Calculated properties

When tetragonal cadmium diphosphide is calculated with r2SCAN+rVV10, the magnetic moment is 0.00 μ_B/atom.
When Sc7RhO12(111) surface [C2/c] is calculated with r²SCAN, the surface energy is 1.21 J m-2.